- Br1 Na1 O3 (space group R3c): diffusion Monte Carlo on cohesion (with LDA's fixed nodes) DMC cohesive energy 2.64 eV atom⁻¹
- Fe5 Si3 (space group I4/mcm), non-spin-polarized: DFT (r2SCAN) crystallographic density D<sub>x</sub> 7.16 g/cm3, cohesive energy of the solid 4.62 eV atom⁻¹, density of states at the Fermi energy 1.043 per eV per atom; vs experimental value: Fe5 Si3 (P63/mcm): density = 6.474 g/cm³ (X-ray)
- Cu5 Mn2 Ni1 (space group P4/mmm): DFT (r2SCAN) magnetization M 0.00 μB/atom
- F3 Mo1 (space group Pm-3m): r²SCAN+U magnetization M 0.00 μB/atom